With CCSD(T)//ωB97X-D3(BJ), we obtain for gaseous MnH2 (name: manganese dihydride) (remark: not checked against measurements; spin-contaminated) a vertical electron affinity of 0.27 eV, an adiabatic electron affinity of 0.28 eV and an anion vertical detachment energy of 0.27 eV.

With rev-vdW-DF2, we obtain for Cl(ads) on bare Ti(0001), atomic adsorption (surface concentration 0.84E14 cm-2) (remark: the same calculation in r2SCAN+rVV10 missed its lab check; the program warned about an electronic state) an adsorption energy (negative if bound) of -5.17 eV and an adsorption energy (against half a free Cl2 molecule) of -3.76 eV.

With r2SCAN meta-GGA, we obtain for a Ga atom (bonded to 4 O; 3.56 Å from the defect) at interstitial H (charge -1; as a hydroxyl; nearest metals Zn at 2.4 Å, Zn at 2.5 Å, In at 2.7 Å, In at 2.8 Å and Ga at 3.2 Å) in a-InGaZnO4 (cooling rate 270 K/ps) (remark: not checked against measurements; a learned potential made the glass; metals trap two of the electrons, and in HSE06 such forms are almost never as stable as charge +1; without the cell's charged background, about 0.2 eV higher per unit of positive charge; with the core hole its sign may differ) an initial-state Ga 1s binding-energy shift (relative to its element's mean in the defect-free film) of -0.12 eV and an initial-state Ga 1s binding-energy shift (relative to the same atom without the defect) of -0.06 eV.

Calculations on an antiparallel bilayer of H-MoTe2 in AbA BaB stacking (stacking written from the bottom layer up, anion sites capitalized) with optB86b-vdW (remark: not checked against measurements) yield an interlayer shear mode of rigid layers of 18.0 cm-1 and an interlayer breathing mode of rigid layers of 26.3 cm-1.

With ωB97M-V//r2SCAN+rVV10, we obtain for the ligand transfer F* + Si(CH3)4 → CH3* + SiF(CH3)3, which hands CH3 to a top Al atom (originally bonded to 2 O and 2 F) on fluorinated α-Al2O3(0001) with 10.2×10¹⁴ F/cm² (1.37 nm² supercell) (remark: not checked against measurements; the starting site has a lower form) an adsorption energy before reaction (negative if bound) of -0.36 eV, a reaction energy (from the separated reactants to the separated products) of 0.00 eV, a reaction energy (from the separated reactants to the adsorbed products, before desorption) of -0.84 eV and a desorption energy of the gaseous product of 0.84 eV.

Calculations on the reaction APTES → Si(OEt)2(C3H8N)* + OEt* (with further changes of bonds; APTES = (3-aminopropyl)triethoxysilane) on amorphous HfO2 surface bearing 6.7 OH groups per nm² (surface cell area 1.19 nm²) with optB88-vdW//r2SCAN+rVV10 (remark: not checked against measurements; one patch of a glass that a learned potential made; other bonds change too) yield a reaction energy (from the separated reactants to the adsorbed products) of -2.57 eV.

With GGA-PBEsol, we obtain for an α-In2Se3-type monolayer of In2Se3 (at +1% biaxial strain, relaxed from a polar start, fourfold metal below and sixfold above) (remark: not checked against measurements) a lattice constant of 4.064 Å, a thickness between its outer atomic planes of 6.69 Å, a height of the middle anion above the metals' mean of 0.436 Å, an out-of-plane 2D polarization (positive upward) of -10.77 pC/m, an electrostatic potential step (vacuum above minus below) of -1.216 V and a mean in-plane 2D stress (positive if tensile) of 0.91 N/m.

Calculations on the reaction O-[C4H12NSi]* + HfCl4 → O-HfCl3* + [C4H12NSi]Cl at a full inhibitor layer of bis(dimethylamino)dimethylsilane (bound by SiMe2(NMe2)2 + H* → SiC4H12N* + C2H7N; 2.0 per nm²), less one molecule per cell, on β-Si3N4(0001) with 6.0 OH and 6.0 NH per nm² (1.50 nm² cell, gas at 10 Pa) with transition-state theory on r2SCAN+rVV10 (remark: not checked against measurements; the slab has a lower form; with estimated vibrations) yield a log10 of the prefactor of the reaction from the adsorbed state in s⁻¹ (250 °C) of 13.1 and a log10 of the rate constant of the reaction from the adsorbed state in s⁻¹ (250 °C) of -22.4.